Crystal, System, Functional, Remark, Result
interstitial Ga near the a-SiO2/a-InGaZnO4 interface in structure model 2, "2.3 Å into the amorphous SiO2 from interface 2, bonded to 4 O at charge +3, bonded to 1 O at charge +1", TASK, one site in one model; a metastable level in HSE06; not converged with the cell's size; its depth differs with its charge; the same calculation in HSE06 missed its lab check, transition level above valence band of amorphous InGaZnO4 (+3/+2) 1.77 eV
N on O's site near the interface of amorphous Al2O3 on amorphous InGaZnO4, "2.7 Å into the amorphous InGaZnO4 from interface 2, at a site bonded to 1 Ga + 2 In + 1 Zn", HSE06 hybrid DFT, one site in one model; the glass itself may hold the carrier; the defect moves or rebonds away from this site; includes a wider rearrangement of the stack; not converged with the cell's size; an unsure charge correction; this method missed its lab check, transition level above valence band of amorphous InGaZnO4 (+4/-1) 2.10 eV; transition level below conduction band of amorphous InGaZnO4 (+4/-1) 0.52 eV; transition level above valence band of amorphous Al2O3 (+4/-1) 2.00 eV; transition level below conduction band of amorphous Al2O3 (+4/-1) 3.44 eV